| Crystal | System | Functional | Remark | Result |
|---|---|---|---|---|
| transition state of the gas-phase protolysis Co(tmeda)Cl2 + HI → Co(tmeda)ClI + HCl | quartet path; tmeda: tetramethylethylenediamine | ωB97X-D3(BJ) | - | distance between the Co and Cl atoms of the bond being broken 2.40 Å; MBO of the breaking Co–Cl bond 0.54; distance between the H and I atoms of the bond being broken 1.83 Å; MBO of the breaking H–I bond 0.55; d(Co–I) of the forming bond 2.85 Å; MBO of the forming Co–I bond 0.43 |
| reactant complex of the gas-phase abstraction Co(tmeda)Cl2 + H → Co(tmeda)Cl + HCl | triplet; tmeda: tetramethylethylenediamine | ωB97X-D3(BJ) | - | cobalt–chlorine distance for the bond that the reaction cleaves 2.19 Å; Mayer bond index of the Co-Cl bond that the reaction cleaves 0.91; H–Cl distance (bond formed in the reaction) 2.45 Å; H–Cl Mayer BO (bond made in the reaction) 0.00 |
| gaseous CoCl | - | PBE0-D3(BJ) | - | R(Co-Cl), central atom-ligand 2.074 Å; intrinsic atomic orbital charge on the central Co 0.57 e; Q_Bader of the central Co 0.59 e |
| gaseous CoCl2(CO) | - | PBE0-D3(BJ) | a ground state's spin is unsure | R(Co-Cl), central atom-ligand 2.128 Å; R(Co-C), central atom-ligand 2.037 Å; intrinsic atomic orbital charge on the central Co 1.18 e; Q_Bader of the central Co 1.17 e |